Calculated properties

With LAK with a full core hole on r²SCAN geometries, we obtain for an O atom (neighbours Ga at 1.85 Å (which has 4 O), In at 2.19 Å (6 O), In at 2.23 Å (6 O), In at 2.63 Å (6 O); 3.93 Å from the defect) at an O vacancy (charge +2; the missing O was bonded to 2 Ga and 1 Zn; nearest metals Ga at 2.3 Å, Zn at 2.4 Å, Ga at 2.4 Å, Ga at 3.1 Å and In at 3.5 Å) in amorphous-phase InGaZnO4 (1 eV broadening, energy scale calibrated to ZnO's measured peak) (remark: not checked against measurements; a learned potential made the glass) a maximum cross-section σ_max of the 1st of 3 O K-edge absorption peaks of 1.19 Mb, an absolute height of the 2nd of 3 peaks in the oxygen K-edge absorption spectrum of 0.77 Mb and an O K-edge XANES peak cross-section (peak 3 of 3) of 0.37 Mb.